Calculated properties

At the r2SCAN+rVV10 level, a top Si atom (originally bonded to 4 O) carrying 3 Me2amd (the surface has 3 H on its O atoms; Me2amd = N,N'-dimethylacetamidinate) on amorphous SiO2 with 1.4 free OH per nm² (1.45 nm² cell) (remark: another bridge of the slab opens too; one patch of a glass that a learned potential made; the site is in a strained three-membered ring; the surface is metastable, as it has a lower form) shows a Si Bader charge of 3.27 e, a total ligand charge by Bader partitioning of -2.32 e, an outward shift of the Si atom of 1.73 Å, a shortest Si-surface bond distance, d_min of 1.72 Å and a remaining surface coordination of the Si atom, ligands excluded of 2.